Calculated properties

Q: What does DFT (r2SCAN) give for titanium impurity at the (11-23)[1-100] symmetric tilt boundary in hexagonal close-packed ruthenium (on a Ru site at a distance of 1.2 Å from the grain boundary plane, 1 solute atom per 0.83 nm² of boundary) (remark: this method missed its lab check)?
A: The segregation energy from a substitutional site in bulk Ru (negative if bound) is -0.44 eV.